{"compound": "IrSi2Ti (100)", "space_group": "Pmn2_1", "system": "film thickness 3.9 Å", "method": "r2SCAN meta-GGA", "density of states within about 0.2 eV of the Fermi level [states/eV per atom]": 0.902}
{"compound": "ordered Si0.5Ge0.375Sn0.125", "space_group": "P3m1", "system": "bismuth incorporated on the tin sublattice (Bi_Sn), 1 out of 4", "method": "DFT-LDA", "density of states within about 0.4 eV of the Fermi level [states/eV per atom]": 0.161}